Task: estimate the r²SCAN result for Ge substituting for Al (next to 4 P) in Al6P5As in C222 (2.78% Ge).
Answer: calculated widest gap near the Fermi level 1.790 eV and calculated gap between filled and empty levels 0.000 eV

Task: estimate the LDA result for As substituting for Ge in YFe2Ge2 in I4/mmm (25% As).
Answer: density of states within about 0.4 eV of the Fermi level 0.912 states/eV per atom, net spin moment of the cell 0.000 μB, largest spin moment on one atom 0.000 μB and spin polarisation near the Fermi level -8.48 %

Q: What does HSE06 give for Zr₃Nb₂N₅(110) in C2/m (12.0 Å film)?
A: The work function is 3.4 eV.

Task: estimate the HSE06 result for K₂HgGeSe₄(100) in I4̄2m (7.9 Å film).
Answer: ionization potential 6.1 eV

Task: estimate the PBEsol result for a substitutional N impurity at the S site (N_S) in lautite (CuAsS) (1 in 8).
Answer: density of states within about 0.4 eV of the Fermi level 0.185 states/eV per atom

Task: estimate the LDA result for ordered AlP₀.₄As₀.₄Sb₀.₂ in R3m.
Answer: mean electron mass 0.33 electron masses

Task: estimate the PBEsol result for a (100)-cut slab of Fe₂Pd₈Ag (about 13 Å thick (on the ordered crystal's own axes), with Ni for the outermost Fe).
Answer: calculated band gap 0.0 eV

Q: What does PET-OMat-S (machine-learned potential) give for S substituting for As (site 2 of 2) in Ba2GeAs2 in P21/c (1 in 16)?
A: The substitution energy is -1.1 eV.

Q: What does LDA give for Pb substituting for Sb in BaSbAs2 in C2/m (1 in 8) (remark: doubtful: it includes the strain energy of another functional's geometry)?
A: The substitution energy is 0.1 eV.

Q: What does r²SCAN give for LaAgGa₂In in F222?
A: The density is 7.606 g/cm³, the mean distance to the nearest neighbour is 2.737 Å and the mean distance from In to its 4 nearest neighbours is 2.719 Å.

Task: estimate the PBEsol result for CaCoSi(100) in P4/nmm (9.7 Å film).
Answer: calculated band gap 0.0 eV

Q: What does PBEsol give for a neutral Al vacancy in θ-Al2Cu in I4/mcm (24-atom cell, Al-rich)?
A: The defect formation energy is 1.5 eV.